Calculated properties

Zr on Ca's site in CaF2 (Fm-3m) was studied in DD-RSH-CAM, where its emission width at 300 K (hole capture at charge +1) equals 0.81 eV.